{"formula": "PbTaO3", "sg": "Pm-3m, cubic", "case": "at 20 GPa", "xc": "DFT (r2SCAN)", "calculated energy band gap [eV]": 0.00}
{"formula": "Ta2O5 (tantalum pentoxide)", "sg": "Pmmn, orthorhombic", "case": "+1.5% uniaxial strain along [001]", "xc": "DFT (PBEsol)", "strain energy [meV atom⁻¹]": 3.046, "uniaxial stress σ (positive in tension) [GPa]": 4.686}
{"formula": "InBN2", "sg": "P-62m, hexagonal", "xc": "r2SCAN+rVV10", "density ρ [g/cm^3]": 5.228, "mean nearest-neighbour distance [Å]": 1.630, "a-axis lattice constant [Å]": 5.251, "unit-cell parameter c [Å]": 6.131, "mean In-site bond distance (CN = 3) [Å]": 2.029}
{"formula": "SnTi2O6", "sg": "C222", "xc": "SevenNet-0 (machine-learned potential)", "wavenumber of the lowest-lying optical phonon at the Brillouin zone centre (negative if imaginary) [cm^-1]": -47.01}
{"formula": "MnNbP2", "sg": "P-3m1, trigonal", "case": "at 3 GPa", "xc": "WC", "magnetization M [μB/atom]": 0.48}
{"formula": "ordered In0.625Al0.375N", "sg": "P3m1, trigonal", "case": "-1.6% biaxial strain in the (0001) plane", "xc": "DFT (PBE)", "remark": "doubtful: the gap is so narrow that the bands may be inverted", "CBM effective mass [mₑ]": 0.08}
{"formula": "ordered In0.5Al0.5P", "sg": "P3m1, trigonal", "xc": "DFT (r2SCAN)", "GH [GPa]": 41.24, "Hill Young's modulus EH [GPa]": 105.3, "stiffness matrix element C11 [GPa]": 137.1, "stiffness matrix element C12 [GPa]": 54.28, "stiffness matrix element C13 [GPa]": 39.57}
{"formula": "Mg2Cd2SSeTe2", "sg": "Pmm2, orthorhombic", "case": "-1% biaxial strain in the (001) plane", "xc": "PET-OMat-S (machine-learned potential)", "V/N [Å^3/atom]": 30.4}
{"formula": "Bi2Te2S", "sg": "R-3m", "case": "+0.8% biaxial strain in the (0001) plane", "xc": "PBE+D3(BJ)", "ε⊥ (normal to the (0001) plane) [%]": -0.952}
{"formula": "InGa2N3", "sg": "I-4m2", "case": "-1% biaxial strain in the (001) plane", "xc": "CHGNet 0.3.0 (machine-learned potential)", "V/N [Å^3/atom]": 12.9}
{"formula": "ordered Ga0.5Al0.5N", "sg": "P3m1, trigonal", "case": "P3m1 order with 12% unlike pairs", "xc": "PET-OMAD-S (machine-learned potential)", "relative energy taking the P3m1 atomic ordering with 25% unlike-species pairs as zero [meV atom⁻¹]": -0.516}
{"formula": "rock-salt HfC", "sg": "Fm-3m", "xc": "DFT (PBE)", "density ρ [g/cm^3]": 12.56, "mean nearest-neighbour distance [Å]": 2.326, "a-axis lattice constant [Å]": 4.652, "mean Hf-site bond distance (CN = 6) [Å]": 2.326, "observed": "density = 12.6 g/cm³ (298 K), a = 4.635 Å"}